Relaxed structures from a DFT study of F on O's site next to a vacancy of Zr in ZrSiO4 (I41/amd)

They can include metastable forms, forms that only their symmetry keeps from distorting, and reference structures, such as a clean host or a free molecule. Many lattices were held, and may come from another functional. Learned potentials proposed many of the starting structures, and made any amorphous part.

A supercell with the defect (1 F, 119 O, 30 Si and 29 Zr atoms, net moment 1 μB), relaxed in HSE06:
179
Lattice="-9.9342 3.3114 -8.982 3.3114 9.9342 8.982 9.9342 -3.3114 -8.982" pbc="T T T"
O -0.047 0.389 -16.685
Si 0.001 1.743 -15.666
O 1.23 1.647 -14.633
O -1.231 1.704 -14.635
Zr -3.328 1.65 -14.223
O 3.462 -0.418 -13.751
O -0.016 3.733 -13.153
Zr -0.006 1.641 -12.716
O -4.526 1.632 -12.322
O 2.099 1.643 -12.3
O -2.093 1.653 -12.307
O 2.086 4.898 -11.707
Zr 6.646 -1.665 -11.211
Si -3.313 1.649 -11.235
Si 3.312 1.666 -11.214
Zr -0.008 4.98 -11.233
O 0.008 0.432 -10.832
O -6.594 2.878 -10.838
O 0.002 2.864 -10.819
O 3.326 6.952 -10.273
O -3.322 2.866 -10.156
O 3.328 0.45 -10.133
O 3.301 2.87 -10.112
Zr 3.303 5.027 -9.863
Si 0.011 1.648 -9.743
Si 6.618 1.666 -9.729
Zr -3.314 4.967 -9.732
O 1.203 5.004 -9.355
O 7.87 -1.68 -9.277
O 5.421 -1.649 -9.295
O -5.417 4.95 -9.319
O -1.225 4.95 -9.318
O 5.406 5.031 -9.348
O -1.205 1.642 -8.665
O 1.232 1.654 -8.666
O 5.394 1.692 -8.656
O 1.082 8.31 -8.548
Si 0.007 4.957 -8.252
Si 6.634 -1.65 -8.219
Zr -3.283 1.65 -8.236
Zr 3.316 1.679 -8.239
Si -6.626 4.944 -8.232
O 3.303 4.207 -7.869
O 3.315 -0.397 -7.812
O -3.316 3.74 -7.817
O -3.322 6.174 -7.816
O 6.622 -0.418 -7.156
O -6.615 3.725 -7.155
O 0.025 3.734 -7.183
O 6.596 3.782 -7.158
O -6.627 6.165 -7.164
O 6.602 6.219 -7.169
O 2.932 6.734 -7.211
O -0.031 6.148 -7.146
Zr -0.011 8.249 -6.828
Zr 0.014 1.66 -6.741
Zr 6.628 1.678 -6.738
Si -3.314 4.959 -6.74
Si 3.225 5.182 -6.597
O -4.475 1.647 -6.314
O -2.063 1.66 -6.316
O 2.12 1.741 -6.344
O 4.522 1.731 -6.349
O 8.712 1.663 -6.314
O 2.291 7.673 -6.305
O -4.527 8.273 -6.314
O -2.091 8.284 -6.342
O 4.789 8.336 -6.124
O -2.104 4.945 -5.658
O -4.528 4.967 -5.657
O 8.711 4.974 -5.656
O 4.509 5.073 -5.615
O 2.061 4.907 -5.523
Si -3.297 8.273 -5.251
Si -3.27 1.657 -5.225
Si 3.324 1.695 -5.246
Si 9.93 1.653 -5.234
Zr -6.596 4.959 -5.234
Zr -0.027 4.966 -5.219
Zr 6.62 4.979 -5.226
Si 3.508 8.193 -5.221
O -6.623 7.042 -4.862
O 0.117 9.463 -4.864
O 0.03 0.449 -4.82
O 6.604 0.446 -4.828
O -0.003 2.878 -4.842
O 6.619 2.879 -4.825
O -0.002 7.04 -4.819
O 6.734 7.055 -4.77
O 3.31 0.454 -4.197
O -3.306 2.876 -4.153
O 9.931 2.866 -4.155
O -3.277 7.055 -4.175
O -3.3 9.494 -4.177
O 3.208 9.462 -4.248
O 3.358 2.882 -4.141
O 3.444 7.043 -4.067
Si 0.013 1.674 -3.753
Si -6.617 8.252 -3.783
Si 0.033 8.267 -3.76
Si 6.618 1.66 -3.747
Zr -3.311 4.964 -3.738
Zr 3.307 4.955 -3.675
Zr 9.953 4.968 -3.722
Si 6.679 8.288 -3.713
O 5.412 4.95 -3.316
O -5.4 5.008 -3.304
O -1.228 4.96 -3.315
O 1.209 4.972 -3.269
O 7.845 4.95 -3.311
O -1.215 1.718 -2.691
O 1.246 1.734 -2.698
O 5.404 1.654 -2.666
O 7.834 1.656 -2.668
O -5.386 8.208 -2.727
O 1.231 8.245 -2.655
O -1.196 8.305 -2.686
O 5.431 8.326 -2.671
O 7.869 8.271 -2.611
Zr 3.316 1.66 -2.255
Zr -3.292 8.272 -2.264
Si -0.021 4.96 -2.221
Si 6.626 4.96 -2.237
Zr 3.317 8.262 -2.233
O -3.279 10.371 -1.85
O 3.307 3.737 -1.794
O -3.315 3.752 -1.811
O 9.929 3.759 -1.824
O -3.299 6.191 -1.826
O 3.306 6.176 -1.784
O 9.931 6.185 -1.822
O 6.595 3.742 -1.163
O -0.034 6.187 -1.151
O 6.593 6.188 -1.171
O 0.003 10.371 -1.168
O -0.025 3.75 -1.143
Zr 0.007 1.591 -0.81
Si -3.219 11.592 -0.81
Si 3.296 4.956 -0.72
Si 9.916 4.973 -0.724
Zr 0.001 8.275 -0.748
Zr 6.635 8.28 -0.745
O 2.074 1.599 -0.307
O -2.097 8.286 -0.332
O 2.098 8.284 -0.324
O 4.531 8.287 -0.331
F -4.494 11.603 0.189
O -2.111 4.981 0.344
O 2.076 4.959 0.345
O 8.625 4.957 0.289
O -2.092 11.593 0.334
O 4.511 4.957 0.351
Zr -0.013 4.972 0.749
Si -3.331 8.306 0.736
Zr 6.6 4.968 0.751
Si 3.316 8.282 0.756
O 0.012 2.88 1.174
O -0.003 7.066 1.173
O 6.614 7.089 1.157
O 0.003 9.498 1.169
O 3.311 7.061 1.827
O 3.324 9.502 1.828
O 9.925 7.084 1.857
Zr 3.304 4.963 2.242
Si 6.617 8.302 2.234
Si -0.004 8.282 2.252
Zr -3.239 11.592 2.324
O 1.21 4.961 2.67
O 1.216 8.283 3.325
O 5.402 8.291 3.311
O 7.832 8.29 3.314
Zr 3.304 8.277 3.768
O 3.314 6.168 4.141
O 0.031 10.377 4.834
Zr 6.596 8.28 5.205
O 4.536 8.254 5.647
O 2.105 8.26 5.65
Si 3.318 8.274 6.778
O 3.336 9.625 7.626
